crystal  symmetry  theory  remark  result
lanthanum indium iron oxide La2InFeO6  #148  DFT-HSE06  not the ground state; doubtful  hole effective mass (harmonic mean over directions) 0.940 m_e
Ca-Zr-Ru compound CaZr2Ru2  #139  r²SCAN-L  -  V/N 22.3 Å3/atom